{"compound": "Na3TbHfO5", "space_group": "C2/m", "method": "r²SCAN", "E_form [eV/atom]": -2.90}
{"compound": "CrFe3As3", "space_group": "P2_1/m", "method": "r2SCAN+rVV10", "E_form [eV/atom]": -0.11}
{"compound": "RhOSe", "space_group": "C2/c", "method": "r2SCAN+rVV10", "E_form [eV/atom]": -0.67}
{"compound": "LiAg2F6", "space_group": "C2/c", "method": "r²SCAN", "largest atom-resolved magnetic moment [μB]": 0.41, "μ_0M_s [T]": 0.00, "E(lowest non-FM order) − E(FM) [meV per magnetic atom]": -20}